Simulation summary

TPSS run on FeB (iron monoboride) (space group Cmcm, #63), ε = +1.5% along [010], all other strain components zero finished: magnetic moment per atom = 0.76 μB/atom; vs lab value: unstrained FeB (FeB type, Pnma): saturation moment per atom = 0.56 μB (bulk magnetic measurements)
optB86b-vdW+U run on C₁₆H₂₄Cl₄CuN₂ (space group C2, #5) finished: magnetic moment per atom = 0.02 μB/atom
r²SCAN+rVV10 run on MnS (manganous sulfide) (space group R-3m, #166) finished: magnetic moment per atom = 0.00 μB/atom
r²SCAN+rVV10 run on Ti-Ag compound TiAg₅ (space group Cmmm, #65), at the lattice parameters of MnAg₅ finished: magnetic moment per atom = 0.26 μB/atom
LDA run on Ti-Mn-Co compound TiMnCo₆ (space group P4/mmm, #123) finished: magnetic moment per atom = 0.04 μB/atom
r2SCAN run on Sc-Mn-Pt compound Sc₂MnPt₉ (space group P4/mmm, #123) finished: magnetic moment per atom = 0.40 μB/atom
LDA run on YMnFeGe2 (space group I-4m2) finished: magnetic moment per atom = 0.55 μB/atom
PBEsol run on FeNi₂B (iron nickel boride) (space group Pnma, #62) finished: magnetic moment per atom = 0.68 μB/atom
PBEsol+SOC run on Rh2CoAs (space group I4/mmm) finished: magnetic moment per atom = 0.51 μB/atom
PBEsol run on Co-Cu-Ni compound Co₃CuNi₄ (space group Cm, #8) finished: magnetic moment per atom = 0.92 μB/atom
PBEsol run on WTaMoCo5 (space group Cm), on the lattice of WTaMoRu5 finished: magnetic moment per atom = 0.09 μB/atom
PBEsol run on Ti-Nb-Cu-Al compound TiNbCu₄Al₂ (space group P4/mmm, #123), (001)-plane biaxial strain: -1% (remark: doubtful) finished: magnetic moment per atom = 0.07 μB/atom